Computed values

Sc₃Se₂S in Immm, (001)-oriented surface, film thickness 22.8 Å by hybrid DFT (HSE06) (remark: doubtful: it includes the strain energy of another functional's geometry) -> E_surf 0.68 J m⁻²
RhTeS₂ in R3̄m, (112̄0)-oriented surface, film thickness 7.1 Å by GAM (remark: doubtful: it includes the strain energy of another functional's geometry) -> E_surf 0.39 J m⁻²
Zn₂CdSTe₂ in Imm2, (100)-oriented surface, film thickness 12.6 Å by Stillinger-Weber (force field) -> E_surf 0.72 J m⁻²
BaRbBr₃ in Pmmn, (100)-oriented surface, film thickness 4.9 Å by hybrid DFT (HSE06) -> E_surf 0.18 J m⁻²